DFT results

Q: What does r²SCAN+rVV10 give for orthorhombic trithallium lead pentabromide?
A: The effective electron mass in the c direction is 0.81 m0, the electron effective mass along b is 0.85 m0 and the electron mass parallel to the a-axis is 1.0 m0.

Q: What does r²SCAN+rVV10 give for SrSnBr4 (#12)?
A: The electron effective mass along b is 0.29 m0, the effective mass of electrons at an angle of 14° to the normal of the ab plane is 0.91 m0 and the electron effective mass at 14° from the a axis is 3.3 m0.

Q: What does r²SCAN+rVV10 give for RbTlGeI4 (I4mm)?
A: The m_e* in the ab plane is 0.12 m0 and the effective electron mass in the c direction is 9.8 m0.

Task: estimate the r2SCAN result for ErBi2O4I (#123).
Answer: m_e* in the ab plane 0.19 m0 and effective electron mass in the c direction 0.46 m0

Task: estimate the r²SCAN+rVV10 result for CsHoS2 (#194).
Answer: m_e* in the ab plane 0.46 m0 and effective electron mass in the c direction 0.54 m0

Q: What does r²SCAN+U give for Tutton's salt Cs2Mn(SO4)2·6H2O?
A: The m_e* (4° from [001]) is 0.49 m0, the effective electron mass at 4° to the a* axis is 0.51 m0 and the electron effective mass along b is 0.52 m0.

Q: What does r²SCAN+rVV10 give for Na3Dy2SbTe6 (#12)?
A: The effective mass of electrons at an angle of 9° to the normal of the ab plane is 0.78 m0, the electron effective mass at 9° from the a axis is 1.0 m0 and the electron effective mass along b is 1.6 m0.

Task: estimate the r2SCAN result for K5H4Cl (R-3m).
Answer: m_e* in the ab plane 0.56 m0 and effective electron mass in the c direction 1.6 m0

Task: estimate the r2SCAN result for AcGeF7 (#11).
Answer: electron effective mass along an axis tilted 5 degrees from [10−1] 0.55 m0, electron effective mass along b 0.65 m0 and electron effective mass along an axis tilted 9 degrees from [101] 0.67 m0

Task: estimate the r2SCAN result for imiterite (Ag2HgS2) (#14).
Answer: m_e* (3° from [001]) 0.14 m0, electron effective mass along b 0.19 m0 and effective electron mass at 3° to the a* axis 0.28 m0

Q: What does r2SCAN give for FrLiSO3·2H2O (Cm)?
A: The m_e* (4° from [001]) is 0.49 m0, the electron effective mass along b is 0.93 m0 and the effective electron mass at 4° to the a* axis is 4.0 m0.

Task: estimate the r2SCAN result for K2TiW3O12 (#166).
Answer: m_e* in the ab plane 0.97 m0 and effective electron mass in the c direction 12 m0

Q: What does r²SCAN+rVV10 give for Tl3U2PuTe6 (#12)?
A: The electron effective mass along b is 0.90 m0 and the electron effective mass at 2° from the a axis is 18 m0.

Q: What does r2SCAN give for CaIr2O6 (#162)?
A: The m_e* in the ab plane is 3.1 m0 and the effective electron mass in the c direction is 6.3 m0.

Q: What does r²SCAN+rVV10 give for thallium tribromide (#148)?
A: The m_e* in the ab plane is 0.42 m0 and the effective electron mass in the c direction is 0.41 m0.

Q: What does r2SCAN give for Sr2LuPaO6 (#14)?
A: The effective electron mass at 9° to the a* axis is 22 m0.

Q: What does r2SCAN give for FrSbTeO6 (#74)?
A: The electron mass parallel to the a-axis is 0.27 m0, the effective electron mass in the c direction is 0.28 m0 and the electron effective mass along b is 0.28 m0.

Q: What does r²SCAN+U give for mullite-type PrMn2O5?
A: The effective electron mass in the c direction is 2.2 m0 and the electron mass parallel to the a-axis is 25 m0.

Q: What does r²SCAN+rVV10 give for K6SnBr8 (R-3)?
A: The m_e* in the ab plane is 2.3 m0 and the effective electron mass in the c direction is 2.2 m0.

Q: What does r2SCAN give for CaPdPt2O6 (Cmmm)?
A: The effective electron mass in the c direction is 1.7 m0, the electron mass parallel to the a-axis is 2.4 m0 and the electron effective mass along b is 4.4 m0.

Task: estimate the r2SCAN result for YSe3O9 (#9).
Answer: m_e* (3° from [001]) 12 m0 and electron effective mass along b 48 m0

Q: What does r²SCAN+rVV10 give for C3H10CuO8 (#2)?
A: The electron effective mass at 2° from the a axis is 49 m0.

Task: estimate the r2SCAN result for Li2PdSe2 (#36).
Answer: electron mass parallel to the a-axis 0.24 m0, effective electron mass in the c direction 0.47 m0 and electron effective mass along b 2.9 m0

Q: What does r2SCAN give for BeP2 (P41212)?
A: The m_e* in the ab plane is 1.1 m0 and the effective electron mass in the c direction is 0.71 m0.